Calculated properties

Compound & Space group & Case & Functional & Hill shear modulus [GPa] & E$_{Hill}$ [GPa] & Poisson's ratio ν$_{H}$ in the Hill approximation & Aggregate compressional wave velocity V$_{P}$ [km s⁻¹] & Aggregate shear-wave velocity V$_{S}$ [km s⁻¹] & Elastic Debye temperature θ$_{D}$ [K] \\
\hline
Zr$_{2}$AgAuZn$_{4}$ & Amm2, No. 38 & - & MACE-MPA-0 (machine-learned potential) & 35.88 & 95.87 & 0.336 & 4.046 & 2.012 & 258.7 \\
Y4SnAsS2 & P2/m & on the lattice of Y4SnSbS2 & PET-OMAD-S (machine-learned potential) & 36.46 & 92.04 & 0.262 & 4.652 & 2.642 & 301.6 \\